DFT results

Q: What does r²SCAN+rVV10 give for the reaction O-H* + HfCpCl3 → O-HfCl3* + CpH (HfCpCl3 = trichloro(cyclopentadienyl)hafnium) on OH-covered Cu2O(100) (5.6 bridging OH per nm²), a model for native Cu oxide (surface cell area 1.43 nm²) (remark: this method missed its lab check on barriers)?
A: The energy of the transition state with respect to the separated reactants is -0.45 eV.

Task: estimate the ωB97M-V//ωB97X-D3(BJ) result for the gas-phase ion-pair formation e⁻ + tBuOH → OtBu⁺ (rearranged) + H⁻ + e⁻ (parent molecule: tert-butanol) (remark: not checked against measurements).
Answer: thermochemical threshold at 0 K 9.51 eV

Q: What does r²SCAN+rVV10 give for the reaction Mo(CO)6 → MoC6O6(CH3)* (in which the surface's Si-C bond parts, with what it took from the surface in brackets) on amorphous SiO2 functionalized with 4.1 Si-CH3 groups per square nanometer (surface cell area 1.45 nm²) (remark: one patch of a glass that a learned potential made; the slab may have a lower form)?
A: The d_TS(O–Si) of the bond formed in the reaction is 2.98 angstrom, the C-C separation at the saddle point (bond formed in the reaction) is 1.63 angstrom, the d_TS(Si–C) of the bond cleaved in the reaction is 2.25 angstrom and the lower limit of the transition-state imaginary frequency is 155 1/cm.

Q: What does optB88-vdW//rev-vdW-DF2 give for MoI4/Mo5Si3(110) (Si-terminated) (remark: the same calculation in rev-vdW-DF2 missed its lab check; some starts fell apart, so it may be short-lived)?
A: The energy of adsorption (negative = exothermic) is -3.60 eV and the formation energy relative to Mo(s), HI(g) and H2(g) is -4.87 eV.

Task: estimate the LAK on r²SCAN geometries result for an H atom (of a hydroxyl; nearest O at 0.981 and 1.73 Å; its O has In at 2.23 Å (which has 6 O), In at 2.31 Å (6 O), In at 2.32 Å (7 O)) at interstitial H (charge -1; as a hydroxyl; nearest metals In at 2.5 Å, In at 2.6 Å, In at 2.7 Å, Zn at 2.8 Å and In at 2.8 Å) in a-In–Ga–Zn–O with cation ratio In:Ga:Zn = 3:1:1 (remark: such values missed their lab check, which had only other elements; a learned potential made the glass; metals trap two of the electrons, and in HSE06 such forms are almost never as stable as charge +1; includes a lasting rearrangement of the glass).
Answer: nuclear quadrupole coupling constant C_Q of ²H 0.239 MHz and quadrupole asymmetry parameter η 0.01

Task: estimate the r²SCAN result for the Σ9 (110)/(-7-78)[1-10] asymmetric tilt grain boundary in bcc W (remark: not checked against measurements).
Answer: work of separation relative to the crystal's relaxed free surfaces 4.44 J/m^2 and work of cohesion of the perfect crystal across the grain-boundary planes 7.40 J/m^2

Q: What does r²SCAN-D4//ωB97X-D3(BJ) give for the gas-phase dissociative electron attachment e⁻ + Co(allyl) → Co⁻ + allyl (remark: not checked against measurements)?
A: The thermochemical threshold at 0 K is 0.91 eV.

Q: What does B2GP-PLYP-D3(BJ)//ωB97X-D3(BJ) give for the gas-phase dissociative electron attachment e⁻ + Cu(OH)(dmap) → Cu(OH)⁻ + dmap (dmap: 1-dimethylamino-2-propoxo) (remark: not checked against measurements)?
A: The thermochemical threshold at 0 K is 1.95 eV.

Task: estimate the harmonic transition-state theory on RPBE//rev-vdW-DF2 result for CHOH* → HCO* + H* on Al/Co-terminated CoAl(110).
Answer: log10 k_fwd (s⁻¹) at 200 °C 10.0, log10 k_fwd (s⁻¹) at 300 °C 10.7, log10 k_fwd (s⁻¹) at 400 °C 11.2 and log10 of the reverse rate constant in s⁻¹ at 300 °C, per site at unit coverages 1.1

Task: estimate the B3LYP-D4/C-PCM result for wet-chemical oxidation by aqueous HO2⁻ of the Ge-H bond in Ge(GeH3)2F-H (cluster model for germanium) (3 extra explicit H2O, [etchant] = 1 M, multistep oxidation pathway) (remark: this method missed its lab check; ωB97M-V's barriers for Ge and SiGe are far above those from measured etch rates).
Answer: free-energy increase ΔG at 25 °C between the two states identified by ωB97M-V as setting the barrier 95.1 kJ/mol

Task: estimate the HISS result for the oxygen vacancy complexed with NH in the vicinity of the SiO2/InGaZnO4 interface (both amorphous, model 2) (in the amorphous InGaZnO4, 1.2 Å away from interface 1) (remark: one site in one model; the defect moves or rebonds away from this site; a nearby site is lower; a lower structure may be missing; not checked against measurements).
Answer: energy of the passivating reaction with atom exchange against N2 and H2 molecules (negative when exothermic), Fermi level mid-gap in amorphous InGaZnO4 1.38 eV and reaction energy of defect + NH3 → passivated defect + H2 (negative if exothermic), Fermi level at mid-gap of amorphous InGaZnO4 2.61 eV

Task: estimate the r²SCAN result for an O atom (bonded to 2 In, 1 Ga and 1 Zn; 3.78 Å from the defect) at interstitial H (charge -1; as a hydroxyl; nearest metals Zn at 2.4 Å, Zn at 2.4 Å, Zn at 2.5 Å, Zn at 2.5 Å and Ga at 2.6 Å) in amorphous InGaZnO4 of low density (4.75 g/cm³) (remark: not checked against measurements; a learned potential made the glass; it may ionize in a larger cell; metals trap two of the electrons, and in HSE06 such forms are almost never as stable as charge +1; without the cell's charged background, about 0.2 eV higher per unit of positive charge; with the core hole its sign may differ).
Answer: ΔE_B(O 1s, initial state) with respect to the pristine-film O average 0.23 eV and O 1s binding energy shift in the initial-state approximation, relative to the same atom without the defect 0.09 eV